{"compound": "TiNiZnIn", "space_group": "F-43m", "system": "(110) surface, 4.4 Å film", "method": "WC", "work function [eV]": 4.1}
{"compound": "MgSc4AgZn2", "space_group": "R-3m", "system": "(11-20) slab, 7.2 Å thin film", "method": "DFT-HSE06", "work function [eV]": 3.9}